DFT results

HSE06 run on Hf4NbZn5 (P4/mmm) (remark: doubtful) finished: average DOS within approximately ±0.2 eV of the Fermi level = 0.285 states/eV per atom
r2SCAN run on V2SnO6 (11-20) (P-31m), slab thickness = 9.7 Å (remark: doubtful: the run may have ended in a false, metastable or unconverged electronic or spin state) finished: net magnetic moment μ = 0.11 μB per atom